DFT results

Measurements on Ge (Fd-3m) find a surface energy of 1.06 J/m² ({111} implied). The (211) surface plane of type-I clathrate germanium was studied in DFT-r2SCAN, where its surface energy σ equals 0.93 J/m².
The (230) surface plane of CuZn2GaTe4 (space group Pc) was studied in DFT-r2SCAN, where its surface energy σ equals 0.33 J/m².
The (101) surface of Y4GeS4 (space group C2/m) was studied in DFT-r2SCAN, where its surface energy σ equals 0.64 J/m².
The (11-20) surface plane of PdPt3Pb4 (space group P-3m1) was studied in DFT-r2SCAN, where its surface energy σ equals 0.81 J/m².
Within DFT-r2SCAN, the (111) surface plane of Hf3Re3N (space group Fd-3m) is found to have a surface energy σ of 2.65 J/m².
The (010) surface of Y2In12Sn10PTe23 (space group Imm2) was studied in r2SCAN+rVV10, where its surface energy σ equals 0.37 J/m².
Within DFT-r2SCAN, the (111) surface plane of LaCuSb2 (space group P4/nmm) is found to have a surface energy σ of 0.80 J/m².
Within r2SCAN+rVV10, the (010) surface plane of CuInUS3 (space group Cmcm) is found to have a surface energy σ of 0.32 J/m².